First-principles data

Al$_2$Au$_4$TiSc [P4/mmm], 197Au Mössbauer spectrum by r2SCAN → Au Mössbauer ΔE$_Q$ 0.23 mm/s, gold electric field gradient (V$_{zz}$) 1.96 ×10²¹ V/m², electric field gradient asymmetry η at the gold nucleus 0.88
AuTa$_5$ [Cmmm], 197Au Mössbauer spectrum by r2SCAN → Au Mössbauer ΔE$_Q$ -0.55 mm/s, gold electric field gradient (V$_{zz}$) -4.70 ×10²¹ V/m², electric field gradient asymmetry η at the gold nucleus 0.80
AuIrBaSb$_2$ [P4/nmm], 193Ir Mössbauer spectrum by r²SCAN+rVV10 → Ir Mössbauer ΔE$_Q$ -1.47 mm/s, iridium electric field gradient (V$_{zz}$) -9.52 ×10²¹ V/m², electric field gradient asymmetry η at the iridium nucleus 0.00
Pt$_3$IrSr$_2$Ge$_4$ [P-4m2], 193Ir Mössbauer spectrum by r2SCAN → Ir Mössbauer ΔE$_Q$ -0.80 mm/s, iridium electric field gradient (V$_{zz}$) -5.17 ×10²¹ V/m², electric field gradient asymmetry η at the iridium nucleus 0.00
AuPtNi$_2$ [Pmmm], 197Au Mössbauer spectrum by r2SCAN → Au Mössbauer ΔE$_Q$ 1.37 mm/s, gold electric field gradient (V$_{zz}$) 11.5 ×10²¹ V/m², electric field gradient asymmetry η at the gold nucleus 0.89
AlIrRhMn [F-43m], 193Ir Mössbauer spectrum by r2SCAN → Ir Mössbauer ΔE$_Q$ 0.20 mm/s, iridium electric field gradient (V$_{zz}$) 1.30 ×10²¹ V/m², electric field gradient asymmetry η at the iridium nucleus 0.00
AuRh$_5$Mg$_2$B$_2$ [P4/mbm], 197Au Mössbauer spectrum by r2SCAN → Au Mössbauer ΔE$_Q$ -0.62 mm/s, gold electric field gradient (V$_{zz}$) -5.86 ×10²¹ V/m², electric field gradient asymmetry η at the gold nucleus 0.00
C14H10Au2CuN6 [P21/c], 197Au Mössbauer spectrum by r²SCAN+rVV10 → Au Mössbauer ΔE$_Q$ -9.90 mm/s, gold electric field gradient (V$_{zz}$) -93.3 ×10²¹ V/m², electric field gradient asymmetry η at the gold nucleus 0.05
In$_3$AuBa$_3$Ge$_2$ [P-62m], 197Au Mössbauer spectrum by r2SCAN → Au Mössbauer ΔE$_Q$ -0.54 mm/s, gold electric field gradient (V$_{zz}$) -5.09 ×10²¹ V/m², electric field gradient asymmetry η at the gold nucleus 0.00
BiZnAu [R-3m], 197Au Mössbauer spectrum by r²SCAN+rVV10 → Au Mössbauer ΔE$_Q$ 0.24 mm/s
SnZn$_2$Ir$_4$Mg [P4/mmm], 193Ir Mössbauer spectrum by r2SCAN → Ir Mössbauer ΔE$_Q$ 0.45 mm/s, iridium electric field gradient (V$_{zz}$) 2.83 ×10²¹ V/m², electric field gradient asymmetry η at the iridium nucleus 0.39
AuRbPo$_2$ [P4/mbm], 197Au Mössbauer spectrum by r²SCAN+rVV10 → Au Mössbauer ΔE$_Q$ 2.58 mm/s, gold electric field gradient (V$_{zz}$) 24.0 ×10²¹ V/m², electric field gradient asymmetry η at the gold nucleus 0.25